Computed values

crystal	symmetry	system	theory	remark	result
orthorhombic ScPtGe	No. 62	r2SCAN structure, axes b < a < c	PBEsol + Boltzmann transport with a constant mean free path	the same calculation in r2SCAN missed its lab check; so anisotropic that a polycrystal's value can lie far from the mean	apparent carrier density from the size of the mean Hall coefficient at 295 K 2.68 ×10²² cm⁻³; Hall mobility at 295 K per nm of mean free path 1.35 cm²/(V s)
methylated amorphous SiO<sub>2</sub> as a model for SiOCH, with 2.8 Si–CH<sub>3</sub> nm⁻² and 1.4 OH nm⁻²	-	pentakis(dimethylamido)tantalum adsorbed on a full inhibitor layer of acetic acid (bound by AcOH + OH* → C2H3O2* + H2O; 0.7 per nm²), 1.45 nm² cell	transition-state theory on ωB97M-V//r2SCAN+rVV10	not checked against measurements; one patch of a glass that a learned potential made; the slab may have a lower form; with estimated vibrations	log10 of the rate constant of molecular desorption in s⁻¹ (150 °C) 12.1
amorphous multicomponent oxide with In, Ga and Zn cations in a mole ratio of 2:3:1	-	In atom (bonded to 6 O at 2.03 to 2.62 Å), defect-free, quenched sample 2	r2SCAN with semicore states	such values missed their lab check, which had only other elements; a learned potential made the glass	quadrupole coupling C_Q of ¹¹⁵In -281 MHz
Ge–Ge oxidation by Cl<sub>2</sub>(aq) in the GeH<sub>2</sub>(GeH<sub>3</sub>)-GeH<sub>3</sub> cluster model of Ge	-	3 further explicit waters, etchant at 1 mol/L, one-step oxidation	ωB97M-V/SMD//B3LYP-D4	this method missed its lab check; ωB97M-V's barriers for Ge and SiGe are far above those from measured etch rates	Gibbs energy barrier at 25 °C (largest rise from the reactants or any minimum reached first) 103.6 kJ/mol; log10 of the Eyring rate per bond in s⁻¹ (25 °C, 1 mol/L of etchant) -5.3; log10 of the second-order Eyring rate constant per bond in L mol⁻¹ s⁻¹ (25 °C, dilute limit) -5.3
low-density a-InGaZnO<sub>4</sub> model with ρ = 4.75 g·cm⁻³	-	O atom (bonded to 2 In, 1 Ga and 1 Zn; 2.84 Å from the defect) at an O vacancy (charge 0; the missing O was bonded to 2 Ga and 1 Zn; nearest metals Ga at 2.1 Å, Ga at 2.4 Å, Zn at 2.6 Å, In at 3.6 Å and In at 3.6 Å)	r2SCAN	such values missed their lab check; a learned potential made the glass	quadrupole coupling C_Q of ¹⁷O 4.54 MHz; field-gradient asymmetry η 0.04
[Zn(C<sub>2</sub>H<sub>4</sub>NO<sub>2</sub>)(H<sub>2</sub>O)<sub>4</sub>]+ (solvent: water)	-	octahedral, singlet, ligand bound by 1 O on N and 1 carbonyl O, protonated at amide N; ligand, in any protonation state: acetohydroxamate	B3LYP-D4/C-PCM with 12 explicit outer waters	-	mean bond length from Zn to the ligand's O on N 2.093 Å; mean bond length from Zn to the ligand's carbonyl O 2.119 Å; mean bond length from Zn to water 2.155 Å; number of hydrogen bonds donated to the outer waters 9; number of hydrogen bonds accepted from the outer waters 6
Cl on O's site in amorphous In-Ga oxide (In:Ga = 1:2)	-	at an O site originally bonded to Ga at 1.84 Å, Ga at 1.88 Å, In at 2.17 Å, Fermi level at the conduction band minimum, against ½Cl2 and ½O2	HSE06	a learned potential made the glass; not checked against measurements; one site in one model; includes a lasting rearrangement of the glass	formation energy (charge -1) 3.51 eV
orthorhombic LaPd	No. 63	(101) top surface, current along [10-1], single crystal with fully diffuse surfaces	r2SCAN + a Boltzmann size-effect model	not checked against measurements; its bulk resistivity comes from a calculation that missed its lab check	square-wire resistivity at 295 K (5 nm wide) 41.9 μΩ cm; square-wire resistivity at 295 K (10 nm wide) 30.5 μΩ cm; square-wire resistivity at 295 K (20 nm wide) 24.9 μΩ cm
monoclinic hafnium oxide (HfO<sub>2</sub>)	No. 14	baddeleyite structure, axes a < b < c, β = 100°, in tension along [10-1], other stresses relaxed	r2SCAN	-	transverse strain (perpendicular to the load and to [010], at 10.4% tensile strain) -3.0 %; transverse strain (perpendicular to the load and to [010], at 11.2% tensile strain) -3.2 %; transverse strain (perpendicular to the load and to [010], at 12.5% tensile strain) -3.4 %
multilayer MoSe<sub>2</sub> (N = 4 layers) in AbA/BcB/CaC/AbA registry	-	sites lettered from the bottom, anions in capitals, doped by two symmetric gates, carriers at 300 K, atoms held fixed	LDA	not checked against measurements; rough if the carriers fill a light pocket	Fermi level minus the valence band maximum with 3×10¹³ holes per cm² -64 meV; Fermi level minus the valence band maximum with 1×10¹³ holes per cm² -11 meV; Fermi level minus the valence band maximum with 0.3×10¹³ holes per cm² 30 meV; Fermi level minus the conduction band minimum with 0.3×10¹³ electrons per cm² -67 meV; Fermi level minus the conduction band minimum with 1×10¹³ electrons per cm² -34 meV; Fermi level minus the conduction band minimum with 3×10¹³ electrons per cm² 2 meV
orthorhombic SrIrIn<sub>2</sub>	No. 63	r2SCAN structure, axes a < c < b	PBEsol + Boltzmann transport with a constant mean free path	not checked against measurements	transverse orbital magnetoresistance Δρ/ρ (averaged over three axes, with field times mean free path at 100 T nm) 2.5 %; transverse orbital magnetoresistance Δρ/ρ (averaged over three axes, with field times mean free path at 1000 T nm) 56 %; longitudinal orbital magnetoresistance Δρ/ρ (averaged over three axes, with field times mean free path at 100 T nm) 0.87 %; longitudinal orbital magnetoresistance Δρ/ρ (averaged over three axes, with field times mean free path at 1000 T nm) 17 %
gas-phase dissociation LuMe3⁻ → LuMe2⁻ + CH3	-	-	ωB97M-V//ωB97X-D3(BJ)	not checked against measurements	dissociation energy at 0 K 2.59 eV